DFT results

Compound; Space group; Case; Theory; Result
Cd₅ZnTe₆; R3, #146; Cl(Te) (site 3 of 4), substitution level 1/12; r²SCAN; "cell parameter a 7.955 angstrom; c 22.32 angstrom; average distance from the dopant site to its 4 nearest neighbors 2.822 angstrom; volumetric strain based on volume per atom -0.256 %"
Cd4S3Te; R3m; (11-20) surface, 4.2 Å film; MACE-MPA-0 (machine-learned potential); surface energy 0.18 J/m2